{"formula": "2H-MoS₂", "case": "niobium-oxygen pair (Nb_Mo–O_S), 2H phase, experimental lattice parameters, -1 charge state, Cs symmetry", "xc": "RPBE", "mean distance from O to 2 Mo neighbours (for the defect's O) [Å]": 2.079}